Formula & Space group & Case & Functional & Formation energy of a surface O vacancy [eV] \\
\hline
MgScAlO4 & R3m & - & r²SCAN & 6.13 \\
ScMoO3 & R-3 & - & r²SCAN+U & 5.12 \\
hexagonal lithium cadmium borate & - & - & r²SCAN & 3.55 \\
orthorhombic scandium tungstate & - & element: O & r²SCAN & 4.64 \\
SrV3O7 & Pmmn & - & r²SCAN+U & 5.16 \\
PbTi2O6 & C2/m & element: O, face: (0 0 1) & r²SCAN & 1.28 \\
Ca$_2$Mn$_3$O$_8$ & #12 & element: O, face: (1 0 0) & r²SCAN+U & 2.28 \\
Pb$_4$Hf$_3$TeO$_{13}$ & #160 & - & r²SCAN & 0.49 \\
molybdic anhydride & #189 & element: O, face: (0 0 1) & r²SCAN+U & 3.24 \\